crystal, space group, system, theory, remark, result, measured
Ca2Zn3O5, "R3m, no. 160", -, mBJ, -, reciprocal of the direction-averaged inverse hole effective mass 1.742 m0, -
CaGeP2O8, "C2/m, no. 12", -, GGA-PBEsol, -, K_0 86 GPa, -
YLuSi2O7, "C2, no. 5", -, r2SCAN+D3(BJ)-ATM, -, ε(0) 8.6, -
Cs2YbCl4, "I4/mmm, no. 139", at 3 GPa, HSE06 hybrid DFT, -, cell volume per atom 32.8 Å3/atom, -
CaLa2ZrO6, R3, -, r2SCAN meta-GGA, doubtful, reciprocal of the direction-averaged inverse hole effective mass 2.409 m0, -
In3Al2NAs4, "R3m, no. 160", -, SCAN+rVV10, -, DOS near E_F (about ±0.2 eV) 0.056 states/eV per atom, -
Na3CuAgAuC6, "Cm, no. 8", -, PET-MAD-S 1.6 (machine-learned potential), -, cell volume per atom 17.7 Å3/atom, -
Sr3SbBr3, Pm-3m, -, PET-OMAD-S+D3(BJ) (machine-learned potential), -, K_0 31 GPa, -
La2NiPtSi2, "Pc, no. 7", -, SCAN+rVV10, -, cell volume per atom 20.9 Å3/atom, -
CuGaAl, "F-43m, no. 216", -, GGA-PBEsol, -, formation energy -0.16 eV atom⁻¹, -
SiTe, Cmc21, -3% biaxial strain in the (010) plane, rVV10, -, energy relative to the unstrained structure 14.98 meV atom⁻¹; direction-averaged in-plane stress σ_ip (positive for tension) -2.801 GPa, -
SrCu2Se2, "I4/mmm, no. 139", on the lattice of SrCu2S2, GGA-PBEsol, doubtful: two programs disagree under PBEsol, calculated band gap 0.37 eV, -
InGaAl4P2As4, "Cm, no. 8", +3% biaxial strain in the (100) plane, LC-ωPBE, -, calculated band gap 6.24 eV, -
Sn2Cd3S2Te3, "R-3m, no. 166", -, PET-MAD-S 1.6 (machine-learned potential), doubtful: the cell's symmetry or starting geometry may have kept it from a lower structure; without LO-TO splitting, highest Γ-point phonon frequency 193 1/cm, -
ordered Ta0.75Nb0.25N, "P-6m2, no. 187", -, HSE06 hybrid DFT, -, DOS near E_F (about ±0.2 eV) 0.017 states/eV per atom, -
Y2CuAgSn, "Amm2, no. 38", at 2 GPa, r2SCAN meta-GGA, -, longest center-to-vertex distance in the Ag coordination polyhedron 3.019 Å; volume change -2.527 %, -
MgCd3SSe3, R3m, +2% biaxial strain in the (0001) plane, r2SCAN meta-GGA, -, calculated minimum direct band gap 1.391 eV, -
Cd3ZnSe3Te, "Cm, no. 8", +0.75% uniaxial strain along [100], DD-RSH-CAM, -, calculated band gap 1.69 eV, -
antiperovskite tetramanganese nitride, "Pm-3m, no. 221", at 3 GPa, HSE06 hybrid DFT, -, DOS near E_F (about ±0.2 eV) 0.526 states/eV per atom; spin polarization near E_F -80.49 %; maximum spin magnetic moment on a single atom 4.188 Bohr magnetons, "Mn4N (perovskite type, Pm-3m) at ambient pressure: ordered moment = 0.9 μB (for Mn, Mn(f) site, antiparallel to Mn(e))"
Mg3Zr4Al, "P4/mmm, no. 123", -, r2SCAN meta-GGA, -, DOS near E_F (about ±0.2 eV) 0.661 states/eV per atom, -
TaInSe2, "P-6m2, no. 187", -, LAK, -, calculated band gap 0.00 eV, -
AuCuIn2Te4, I-42m, -, HSE06 hybrid DFT, -, cell volume per atom 31.7 Å3/atom, -
Al3NPAs, "P3m1, no. 156", +1% biaxial strain in the (11-20) plane, HSE06 hybrid DFT, -, cell volume per atom 17.7 Å3/atom, -
ordered Mg0.2Cd0.8Se, "I-4m2, no. 119", -, r2SCAN meta-GGA, -, electron effective mass m* 0.13 m0, -
A15 V3Sn, "Pm-3n, no. 223", +1% biaxial strain in the (001) plane, DFT-LDA, -, DOS near E_F (about ±0.2 eV) 1.433 states/eV per atom; energy relative to the unstrained structure -1.189 meV atom⁻¹; direction-averaged in-plane stress σ_ip (positive for tension) 0.847 GPa, -
In4BiSb3, P-43m, +2.4% uniaxial strain along [001], GGA-PBEsol, -, energy relative to the unstrained structure 1.955 meV atom⁻¹; uniaxial stress (tension positive) 0.801 GPa, -
MgZrIrIn, F-43m, +3% uniaxial strain along [110], r2SCAN meta-GGA, -, energy relative to the unstrained structure 7.132 meV atom⁻¹; uniaxial stress (tension positive) 4.305 GPa, -
CsRbLi2TiSe4, P2, -, HSE06 hybrid DFT, -, density 3.640 g/cm^3; average distance from each atom to its closest neighbor 2.711 Å; a-axis lattice constant 6.265 Å; b lattice parameter 6.229 Å; c-axis lattice parameter 7.551 Å; β (conventional cell) 112.7 deg, -
Zr3PtSe8, "P-3m1, no. 164", at 1.5 GPa, r2SCAN+D3(BJ), -, lowest zone-center optical phonon frequency (negative if imaginary) 21.86 1/cm, -
MgZrSe2, "P63/mmc, no. 194", -, revTPSS, -, reciprocal of the direction-averaged inverse hole effective mass 0.381 m0, -
HfSiC2, "Cm, no. 8", on the lattice of TiSiC2, GGA-PBEsol, doubtful: the gap is so narrow that the bands may be crossed or inverted, calculated minimum direct band gap 0.259 eV, -
TiNbSn2As2, "P4mm, no. 99", -, r2SCAN meta-GGA, without LO-TO splitting, highest Γ-point phonon frequency 276 1/cm, -